Simulation summary

Crystal & Space group & Case & Method & Remark & Surface energy [J/m²] & observed \\
\hline
HgZnTe2(11-20) slab & R3m & 4.4 Å slab & PBE+D3 & doubtful: it includes the strain energy of another functional's geometry & 0.27 & - \\
TiW4(110) slab & C2/m & 8.4 Å slab & PBE & doubtful: it includes the strain energy of another functional's geometry & 3.39 & - \\
TiAl(10-10) slab & P-3m1 & 7.7 Å slab & r2SCAN & doubtful: it includes the strain energy of another functional's geometry & 1.61 & - \\
B2CS(11-20) slab & R3m & 5.8 Å slab & PET-OMAD-S (machine-learned potential) & - & 1.24 & - \\
marcasite FeS2(001) slab & Pnnm & 8.5 Å slab & LDA & doubtful: it includes the strain energy of another functional's geometry & 1.86 & - \\
wurtzite MgTe(10-10) slab & - & 15.8 Å slab & PBEsol & - & 0.33 & - \\
HfSiC2(11-20) slab & R3m & 9.8 Å slab & PET-MAD-S 1.6 (machine-learned potential) & - & 1.52 & - \\
MgGeAs2(110) slab & I-42d & 8.4 Å slab & r2SCAN & doubtful: it includes the strain energy of another functional's geometry & 0.68 & - \\
SrCd2As2(0001) slab & P-3m1 & 14.7 Å slab & PBE+D3 & doubtful: it includes the strain energy of another functional's geometry & 0.66 & - \\
hcp Al(11-20) slab & P6_3/mmc & 9.9 Å slab & PBEsol & doubtful: it includes the strain energy of another functional's geometry & 1.13 & Al (fcc, Fm-3m): mean surface energy 1.169 J/m² (polycrystal, ultrasonic measurement) \\
stishovite (SiO2) & P4_2/mnm & (110) slab, 11.9 Å slab & SevenNet-l3i5 (machine-learned potential) & - & 1.12 & SiO2 (amorphous): mean surface energy 0.259 J/m² (296 K, surface enthalpy, dried precipitated silica gel, heat of solution calorimetry) \\
B3As2Sb(100) slab & Imm2 & 5.2 Å slab & PBE & doubtful: it includes the strain energy of another functional's geometry & 1.33 & - \\
wurtzite ZnO(10-10) slab & - & 5.6 Å slab & LDA & - & 1.34 & - \\
rock-salt ZrN(001) slab & Fm-3m & 11.5 Å slab & PET-OMat-S (machine-learned potential) & - & 1.21 & - \\
Zr2Au(100) slab & I4/mmm & 6.6 Å slab & WC & doubtful: it includes the strain energy of another functional's geometry & 1.86 & - \\
PdNiSi2(010) slab & Pmc2_1 & 11.9 Å slab & LDA & doubtful: it includes the strain energy of another functional's geometry & 2.19 & - \\
WMn(010) slab & Cmmm & 10.7 Å slab & PET-OMat-S (machine-learned potential) & - & 2.81 & - \\
TiSiO4(001) slab & P2/c & 8.9 Å slab & SevenNet-0+D3(BJ) (machine-learned potential) & - & 1.46 & - \\
anti-CdCl2-type Cs2O(11-20) slab & R-3m & 8.2 Å slab & r2SCAN & - & 0.21 & - \\
monoclinic Nb6C5 & C2/m & (110) surface, 9.1 Å film & PET-OMAD-S (machine-learned potential) & - & 2.80 & - \\
CdZn4S5(11-20) slab & R3m & 3.8 Å slab & MACE-MPA-0 (machine-learned potential) & - & 0.27 & - \\
Mg5ZnO6(100) slab & C2/m & 12.8 Å slab & PBE & - & 0.87 & - \\
Na2SeO4 & Fddd & (010) surface, 7.8 Å film & MACE-MPA-0+D3(BJ) (machine-learned potential) & - & 0.69 & - \\
In2GaAs2Sb(010) slab & Cm & 4.3 Å slab & PET-OMat-S+D3(BJ) (machine-learned potential) & - & 0.54 & - \\
ScAlO3(11-20) slab & R3c & 7.6 Å slab & PBEsol & - & 1.64 & - \\
TiNbCN & R3m & (11-20) surface, 7.7 Å film & PBE & doubtful: it includes the strain energy of another functional's geometry & 3.00 & - \\
hexagonal close-packed Pd(0001) slab & - & 6.8 Å slab & PET-OMat-S (machine-learned potential) & - & 1.20 & Pd (fcc, Fm-3m): mean surface energy 2.1 J/m² \\
rock-salt PbSe & Fm-3m & (001) surface, 9.4 Å film & PET-OMAD-S (machine-learned potential) & - & 0.28 & - \\
B2 MgAu(110) slab & Pm-3m & 11.5 Å slab & PBE & doubtful: it includes the strain energy of another functional's geometry & 0.76 & - \\
Pb6S3SeTe2(100) slab & C2/m & 19.8 Å slab & PET-MAD-S 1.6 (machine-learned potential) & - & 0.35 & - \\
alpha-W(110) slab & - & 11.2 Å slab & LDA & doubtful: it includes the strain energy of another functional's geometry & 3.69 & W (Im-3m): mean surface energy 2.8 J/m² (crystal-vapor) \\
KHg2(110) slab & Imma & 9.0 Å slab & PBE & - & 0.20 & - \\